[DFT-r2SCAN] ScRuP (space group P-62m, no. 189), (0001) slab, top layer Sc₃P, then Ru₃P₂ and, on the other side, top layer Ru₃P₂, then Sc₃P: mean specific surface energy = 2.48 J/m^2, mean tensile surface stress averaged over in-plane directions = 1.4 N/m
[DFT-r2SCAN] SrAlSi (space group P-6m2, no. 187), (10-10) slab, top layer Al, then Si and, on the other side, top layer Sr, then Si: mean specific surface energy = 0.99 J/m^2, mean tensile surface stress averaged over in-plane directions = 1.4 N/m